DFT results

- TaSbO5 (No. 85): GGA-PBEsol me* 0.52 m₀
- ZrSn4S9Te (No. 156): rVV10 calculated band gap 0.00 eV
- Tl2MgSr (No. 225): GGA-PBEsol G_Hill 15.17 GPa, Hill Young's modulus EH 39.99 GPa, c11 62.94 GPa, c12 23.43 GPa, c44 12.70 GPa, Poisson's ratio νH in the Hill approximation 0.318
- CdIrSr2 (No. 8), (001) in-plane biaxial strain of +2.25%: vdW-DF3-opt2 average volume per atom 34.4 Å³ per atom
- CuLa2LiO2Se2 (No. 115), keeping the LiLa2CuO2S2 lattice: r²SCAN (remark: doubtful: two programs disagree under PBEsol) Δn (ne − no) -0.124
- AuPd3 (No. 65): HSE06 (remark: doubtful) average Fermi velocity 3.567 10⁵ m/s
- SnGaV4C2 (No. 187): r2SCAN+SOC average volume per atom 12.5 Å³ per atom
- Mg5SrAs4 (No. 164), keeping the SrMg5P4 lattice: GGA-PBEsol calculated min. direct gap 1.504 eV
- HfCuGa5 (P4/mmm): r²SCAN ρph(300 K) in the ab plane 25.43 μΩ·cm, ρc (phonon-limited, 300 K) 29.26 μΩ·cm, dimensionless electron–phonon coupling λel-ph 0.793, electronic mean free path ℓ at 300 K 4.768 nm
- Ni2Ta (No. 65), keeping the TaRh2 lattice: AM05 density of states N(E) averaged over approximately EF ± 0.2 eV 1.398 states/eV per atom
- AuFe4Zr (No. 216), (001) in-plane biaxial strain of -1.5%, no out-of-plane cell relaxation: r²SCAN density of states N(E) averaged over approximately EF ± 0.2 eV 0.413 states/eV per atom, spin polarisation of the electronic states near the Fermi level -16.85 %, largest local magnetic moment (spin contribution) 2.607 μ_B, energy relative to the unstrained structure 7.325 meV atom⁻¹, avg. in-plane stress (+ = tension) -5.903 GPa
- InSc2LaN4 (No. 123): HSE06 (remark: doubtful: it includes the strain energy of another functional's geometry) E_form -1.08 eV atom⁻¹